First-principles data

According to r2SCAN+rVV10//rev-vdW-DF2, SiH2Cl2 adsorbed on Si-terminated CoSi2(111) precovered with 2.7 Me-amd per nm² (1.49 nm² cell, Me-amd: N,N'-dimethylacetamidinate) (remark: the same calculation in rev-vdW-DF2 missed its lab check on clean surfaces; the layer has a lower arrangement that the search missed) has an adsorption energy E_ads (negative = bound) of -0.61 eV.